{"formula": "amorphous InGaZnO4 with a low mass density of 5.53 g cm⁻³", "case": "O atom (bonded to 1 In, 1 Ga and 2 Zn; 3.45 Å from the defect) at an O vacancy (charge 0; the missing O was bonded to 2 In and 1 Ga; nearest metals In at 1.9 Å, In at 2.0 Å, Ga at 2.9 Å, Zn at 3.9 Å and Zn at 4.0 Å)", "xc": "LAK on r2SCAN geometries", "remark": "such values missed their lab check; a learned potential made the glass", "quadrupole coupling C_Q of ¹⁷O [MHz]": -2.85}
{"formula": "quartz (O2Si)", "sg": "P3221, trigonal", "case": "interstitial nitrogen atom, charge -1, C1 symmetry, local vibrational mode: the only one, mainly a stretch of O-N, in a phonon gap", "xc": "r²SCAN", "remark": "its lab check passed, but had no case like this", "isotope shift of the harmonic wavenumber (¹⁵N in place of ¹⁴N at the defect's N) [cm-1]": -17.0, "isotope shift of the harmonic wavenumber (¹⁸O in place of ¹⁶O at an O 1.46 Å from the defect's N) [cm-1]": -20.5}